Relaxed structures from a DFT study of these cases, among others:
- a bilayer of ZrSSe (S-Zr-Se from the bottom) on ZrSe2 in AbC AcB stacking; sites lettered from the bottom, anions in capitals, strained to a common lattice
- a bilayer of ZrSSe (S-Zr-Se from the bottom) on ZrSe2 in AbC BaC stacking; sites lettered from the bottom, anions in capitals, strained to a common lattice
- a bilayer of ZrSSe (S-Zr-Se from the bottom) on ZrSe2 midway between AbC AcB and AbC BaC stacking; sites lettered from the bottom, anions in capitals, strained to a common lattice
- a bilayer of ZrSSe (S-Zr-Se from the bottom) on ZrSe2 in AbC CbA stacking; sites lettered from the bottom, anions in capitals, strained to a common lattice
- a bilayer of ZrSSe (S-Zr-Se from the bottom) on ZrSe2 sliding from AbC AcB to AbC BaC stacking; sites lettered from the bottom, anions in capitals, strained to a common lattice
- a bilayer of ZrSSe (S-Zr-Se from the bottom) on ZrSe2 with its upper layer shifted 1/6 of the cell's long diagonal from AbC CbA stacking; sites lettered from the bottom, anions in capitals, strained to a common lattice
- a bilayer of ZrSSe (S-Zr-Se from the bottom) on ZrSe2 with its upper layer shifted 5/12 of the cell's long diagonal from AbC CbA stacking; sites lettered from the bottom, anions in capitals, strained to a common lattice
- a bilayer of ZrSSe (S-Zr-Se from the bottom) on ZrSe2 with its upper layer shifted 7/12 of the cell's long diagonal from AbC CbA stacking; sites lettered from the bottom, anions in capitals, strained to a common lattice

They can include metastable forms, forms that only their symmetry keeps from distorting, and reference structures, such as a clean host or a free molecule. Many lattices were held, and may come from another functional.

A free-standing sheet (1 S, 1 Se and 1 Zr atoms), relaxed in r2SCAN+rVV10:
3
Lattice="3.2573 -1.8806 0 3.2573 1.8806 0 0 0 18" pbc="T T F"
S 0 0 7.509
Zr 2.172 0 8.883
Se 4.343 0 10.492

A free-standing sheet (1 S, 3 Se and 2 Zr atoms), relaxed in r2SCAN+rVV10:
6
Lattice="3.2573 -1.8806 0 3.2573 1.8806 0 0 0 24" pbc="T T F"
Se 0 0 7.116
Zr 2.172 0 8.698
Se 4.343 0 10.278
S 4.343 0 13.902
Zr 2.172 0 15.276
Se 0 0 16.884

A free-standing sheet (1 S, 3 Se and 2 Zr atoms), relaxed in r2SCAN+rVV10 with the layers' lateral shift held:
6
Lattice="3.2573 -1.8806 0 3.2573 1.8806 0 0 0 24" pbc="T T F"
Se 0.001 0 7.224
Zr 2.175 0 8.806
Se 4.339 0 10.387
S 5.432 0 13.794
Zr 3.254 0 15.167
Se 1.085 0 16.775

A free-standing sheet (1 S, 3 Se and 2 Zr atoms), relaxed in r2SCAN+rVV10:
6
Lattice="3.2573 -1.8806 0 3.2573 1.8806 0 0 0 24" pbc="T T F"
Se 0 0 7.369
Zr 2.172 0 8.952
Se 4.343 0 10.533
S 0 0 13.648
Zr 4.343 0 15.022
Se 2.172 0 16.63

A free-standing sheet (1 S, 3 Se and 2 Zr atoms), relaxed in r2SCAN+rVV10 with the layers' lateral shift held:
6
Lattice="3.2573 -1.8806 0 3.2573 1.8806 0 0 0 24" pbc="T T F"
Se 6.514 0 7.346
Zr 2.171 0 8.928
Se 4.344 0 10.51
S 0.541 0 13.671
Zr 4.888 0 15.045
Se 2.714 0 16.653

A free-standing sheet (1 S, 3 Se and 2 Zr atoms), relaxed in r2SCAN+rVV10 with the layers' lateral shift held:
6
Lattice="3.2573 -1.8806 0 3.2573 1.8806 0 0 0 24" pbc="T T F"
Se 0 0 7.327
Zr 2.172 0 8.909
Se 4.343 0 10.49
S 1.085 0 13.691
Zr 5.43 0 15.065
Se 3.257 0 16.673

A free-standing sheet (1 S, 3 Se and 2 Zr atoms), relaxed in r2SCAN+rVV10 with the layers' lateral shift held:
6
Lattice="3.2573 -1.8806 0 3.2573 1.8806 0 0 0 24" pbc="T T F"
Se 0 0 7.343
Zr 2.173 0 8.925
Se 4.341 0 10.507
S 1.63 0 13.674
Zr 5.972 0 15.048
Se 3.799 0 16.656

A free-standing sheet (1 S, 3 Se and 2 Zr atoms), relaxed in r2SCAN+rVV10:
6
Lattice="3.2573 -1.8806 0 3.2573 1.8806 0 0 0 24" pbc="T T F"
Se 0 0 7.364
Zr 2.172 0 8.946
Se 4.343 0 10.528
S 2.172 0 13.652
Zr 0 0 15.027
Se 4.343 0 16.635

A free-standing sheet (1 S, 3 Se and 2 Zr atoms), relaxed in r2SCAN+rVV10 with the layers' lateral shift held:
6
Lattice="3.2573 -1.8806 0 3.2573 1.8806 0 0 0 24" pbc="T T F"
Se 0 0 7.224
Zr 2.168 0 8.806
Se 4.347 0 10.387
S 3.254 0 13.793
Zr 1.088 0 15.167
Se 5.43 0 16.776

A free-standing sheet (2 Se and 1 Zr atoms), relaxed in rev-vdW-DF2:
3
Lattice="3.2386 -1.8698 0 3.2386 1.8698 0 0 0 18" pbc="T T F"
Se 0 0 7.397
Zr 2.159 0 9
Se 4.318 0 10.603

A free-standing sheet (1 S, 1 Se and 1 Zr atoms), relaxed in rev-vdW-DF2:
3
Lattice="3.2386 -1.8698 0 3.2386 1.8698 0 0 0 18" pbc="T T F"
S 0 0 7.491
Zr 2.159 0 8.876
Se 4.318 0 10.51

A free-standing sheet (1 S, 3 Se and 2 Zr atoms), relaxed in rev-vdW-DF2:
6
Lattice="3.2386 -1.8698 0 3.2386 1.8698 0 0 0 24" pbc="T T F"
Se 0 0 7.134
Zr 2.159 0 8.738
Se 4.318 0 10.34
S 4.318 0 13.846
Zr 2.159 0 15.232
Se 0 0 16.866

A free-standing sheet (1 S, 3 Se and 2 Zr atoms), relaxed in rev-vdW-DF2 with the layers' lateral shift held:
6
Lattice="3.2386 -1.8698 0 3.2386 1.8698 0 0 0 24" pbc="T T F"
Se 0 0 7.237
Zr 2.163 0 8.841
Se 4.314 0 10.444
S 5.402 0 13.743
Zr 3.235 0 15.129
Se 1.08 0 16.763

A free-standing sheet (1 S, 3 Se and 2 Zr atoms), relaxed in rev-vdW-DF2:
6
Lattice="3.2386 -1.8698 0 3.2386 1.8698 0 0 0 24" pbc="T T F"
Se 0 0 7.372
Zr 2.159 0 8.976
Se 4.318 0 10.58
S 0 0 13.607
Zr 4.318 0 14.994
Se 2.159 0 16.627

A free-standing sheet (1 S, 3 Se and 2 Zr atoms), relaxed in rev-vdW-DF2 with the layers' lateral shift held:
6
Lattice="3.2386 -1.8698 0 3.2386 1.8698 0 0 0 24" pbc="T T F"
Se 6.476 0 7.349
Zr 2.159 0 8.953
Se 4.319 0 10.557
S 0.538 0 13.63
Zr 4.86 0 15.017
Se 2.698 0 16.65

A free-standing sheet (1 S, 3 Se and 2 Zr atoms), relaxed in rev-vdW-DF2 with the layers' lateral shift held:
6
Lattice="3.2386 -1.8698 0 3.2386 1.8698 0 0 0 24" pbc="T T F"
Se 0 0 7.329
Zr 2.16 0 8.933
Se 4.317 0 10.537
S 1.079 0 13.649
Zr 5.4 0 15.037
Se 3.237 0 16.671

A free-standing sheet (1 S, 3 Se and 2 Zr atoms), relaxed in rev-vdW-DF2 with the layers' lateral shift held:
6
Lattice="3.2386 -1.8698 0 3.2386 1.8698 0 0 0 24" pbc="T T F"
Se 0 0 7.345
Zr 2.161 0 8.949
Se 4.316 0 10.553
S 1.62 0 13.633
Zr 5.938 0 15.022
Se 3.777 0 16.655

A free-standing sheet (1 S, 3 Se and 2 Zr atoms), relaxed in rev-vdW-DF2:
6
Lattice="3.2386 -1.8698 0 3.2386 1.8698 0 0 0 24" pbc="T T F"
Se 0 0 7.365
Zr 2.159 0 8.968
Se 4.318 0 10.573
S 2.159 0 13.613
Zr 0 0 15.002
Se 4.318 0 16.635

A free-standing sheet (1 S, 3 Se and 2 Zr atoms), relaxed in rev-vdW-DF2 with the layers' lateral shift held:
6
Lattice="3.2386 -1.8698 0 3.2386 1.8698 0 0 0 24" pbc="T T F"
Se 0 0 7.237
Zr 2.154 0 8.841
Se 4.323 0 10.444
S 3.235 0 13.742
Zr 1.082 0 15.129
Se 5.399 0 16.763

A free-standing sheet (2 Se and 1 Zr atoms), relaxed in optB86b-vdW:
3
Lattice="3.2342 -1.8673 0 3.2342 1.8673 0 0 0 18" pbc="T T F"
Se 0 0 7.395
Zr 2.156 0 9
Se 4.312 0 10.605

A free-standing sheet (1 S, 1 Se and 1 Zr atoms), relaxed in optB86b-vdW:
3
Lattice="3.2342 -1.8673 0 3.2342 1.8673 0 0 0 18" pbc="T T F"
S 0 0 7.489
Zr 2.156 0 8.876
Se 4.312 0 10.512

A free-standing sheet (1 S, 3 Se and 2 Zr atoms), relaxed in optB86b-vdW:
6
Lattice="3.2342 -1.8673 0 3.2342 1.8673 0 0 0 24" pbc="T T F"
Se 0 0 7.128
Zr 2.156 0 8.734
Se 4.312 0 10.339
S 4.312 0 13.848
Zr 2.156 0 15.236
Se 0 0 16.872

A free-standing sheet (1 S, 3 Se and 2 Zr atoms), relaxed in optB86b-vdW with the layers' lateral shift held:
6
Lattice="3.2342 -1.8673 0 3.2342 1.8673 0 0 0 24" pbc="T T F"
Se 0.001 0 7.23
Zr 2.159 0 8.837
Se 4.308 0 10.442
S 5.394 0 13.744
Zr 3.231 0 15.134
Se 1.078 0 16.769

A free-standing sheet (1 S, 3 Se and 2 Zr atoms), relaxed in optB86b-vdW:
6
Lattice="3.2342 -1.8673 0 3.2342 1.8673 0 0 0 24" pbc="T T F"
Se 0 0 7.364
Zr 2.156 0 8.971
Se 4.312 0 10.576
S 0 0 13.61
Zr 4.312 0 15
Se 2.156 0 16.635

A free-standing sheet (1 S, 3 Se and 2 Zr atoms), relaxed in optB86b-vdW with the layers' lateral shift held:
6
Lattice="3.2342 -1.8673 0 3.2342 1.8673 0 0 0 24" pbc="T T F"
Se 6.467 0 7.341
Zr 2.156 0 8.948
Se 4.313 0 10.554
S 0.537 0 13.633
Zr 4.854 0 15.023
Se 2.695 0 16.658

A free-standing sheet (1 S, 3 Se and 2 Zr atoms), relaxed in optB86b-vdW with the layers' lateral shift held:
6
Lattice="3.2342 -1.8673 0 3.2342 1.8673 0 0 0 24" pbc="T T F"
Se 0 0 7.322
Zr 2.157 0 8.928
Se 4.311 0 10.534
S 1.077 0 13.652
Zr 5.392 0 15.043
Se 3.233 0 16.678

A free-standing sheet (1 S, 3 Se and 2 Zr atoms), relaxed in optB86b-vdW with the layers' lateral shift held:
6
Lattice="3.2342 -1.8673 0 3.2342 1.8673 0 0 0 24" pbc="T T F"
Se 0 0 7.337
Zr 2.159 0 8.943
Se 4.31 0 10.55
S 1.618 0 13.637
Zr 5.93 0 15.028
Se 3.771 0 16.663

A free-standing sheet (1 S, 3 Se and 2 Zr atoms), relaxed in optB86b-vdW:
6
Lattice="3.2342 -1.8673 0 3.2342 1.8673 0 0 0 24" pbc="T T F"
Se 0 0 7.357
Zr 2.156 0 8.963
Se 4.312 0 10.57
S 2.156 0 13.616
Zr 0 0 15.007
Se 4.312 0 16.643

A free-standing sheet (1 S, 3 Se and 2 Zr atoms), relaxed in optB86b-vdW with the layers' lateral shift held:
6
Lattice="3.2342 -1.8673 0 3.2342 1.8673 0 0 0 24" pbc="T T F"
Se 0 0 7.23
Zr 2.151 0 8.836
Se 4.317 0 10.442
S 3.231 0 13.745
Zr 1.08 0 15.134
Se 5.391 0 16.77

A free-standing sheet (1 S, 3 Se and 2 Zr atoms), relaxed in LDA:
6
Lattice="3.189 -1.8412 0 3.189 1.8412 0 0 0 24" pbc="T T F"
Se 0 0 7.237
Zr 2.126 0 8.826
Se 4.252 0 10.412
S 4.252 0 13.768
Zr 2.126 0 15.145
Se 0 0 16.762

A free-standing sheet (1 S, 3 Se and 2 Zr atoms), relaxed in LDA with the layers' lateral shift held:
6
Lattice="3.189 -1.8412 0 3.189 1.8412 0 0 0 24" pbc="T T F"
Se -0.001 0 7.332
Zr 2.129 0 8.921
Se 4.25 0 10.508
S 5.317 0 13.672
Zr 3.186 0 15.05
Se 1.064 0 16.667

A free-standing sheet (1 S, 3 Se and 2 Zr atoms), relaxed in LDA:
6
Lattice="3.189 -1.8412 0 3.189 1.8412 0 0 0 24" pbc="T T F"
Se 0 0 7.47
Zr 2.126 0 9.058
Se 4.252 0 10.648
S 0 0 13.533
Zr 4.252 0 14.912
Se 2.126 0 16.529

A free-standing sheet (1 S, 3 Se and 2 Zr atoms), relaxed in LDA with the layers' lateral shift held:
6
Lattice="3.189 -1.8412 0 3.189 1.8412 0 0 0 24" pbc="T T F"
Se 6.377 0 7.446
Zr 2.127 0 9.034
Se 4.252 0 10.623
S 0.53 0 13.558
Zr 4.787 0 14.936
Se 2.656 0 16.553

A free-standing sheet (1 S, 3 Se and 2 Zr atoms), relaxed in LDA with the layers' lateral shift held:
6
Lattice="3.189 -1.8412 0 3.189 1.8412 0 0 0 24" pbc="T T F"
Se 6.377 0 7.425
Zr 2.128 0 9.012
Se 4.251 0 10.602
S 1.062 0 13.578
Zr 5.318 0 14.958
Se 3.187 0 16.575

A free-standing sheet (1 S, 3 Se and 2 Zr atoms), relaxed in LDA with the layers' lateral shift held:
6
Lattice="3.189 -1.8412 0 3.189 1.8412 0 0 0 24" pbc="T T F"
Se 6.377 0 7.439
Zr 2.129 0 9.026
Se 4.25 0 10.617
S 1.595 0 13.563
Zr 5.848 0 14.944
Se 3.719 0 16.561

A free-standing sheet (1 S, 3 Se and 2 Zr atoms), relaxed in LDA:
6
Lattice="3.189 -1.8412 0 3.189 1.8412 0 0 0 24" pbc="T T F"
Se 0 0 7.458
Zr 2.126 0 9.045
Se 4.252 0 10.636
S 2.126 0 13.544
Zr 0 0 14.925
Se 4.252 0 16.542

A free-standing sheet (1 S, 3 Se and 2 Zr atoms), relaxed in LDA with the layers' lateral shift held:
6
Lattice="3.189 -1.8412 0 3.189 1.8412 0 0 0 24" pbc="T T F"
Se 0.001 0 7.335
Zr 2.122 0 8.922
Se 4.255 0 10.511
S 3.187 0 13.669
Zr 1.064 0 15.048
Se 5.315 0 16.665

A free-standing sheet (1 S, 3 Se and 2 Zr atoms), relaxed in r2SCAN+rVV10 with the layers' lateral shift held:
6
Lattice="3.2573 -1.8806 0 3.2573 1.8806 0 0 0 24" pbc="T T F"
Se 3.257 1.878 7.281
Zr 2.172 -0.002 8.864
Se 4.343 0.004 10.446
S 1.085 0.466 13.736
Zr 5.43 0.472 15.11
Se 3.256 0.473 16.719
